Y6Sc6In3Si2N13 (P1), far pair | PBEsol | shortest Si–Si distance 5.741 angstrom